With HSE06, we obtain for Ti3Rh6SnPb2 in Immm a cell volume per atom of 15.7 Å3/atom.

Calculations on hexagonal Y3PdZn2Al3 in P-62m, no. 189 with r²SCAN yield a DOS within ~0.2 eV of EF of 0.602 states/eV per atom.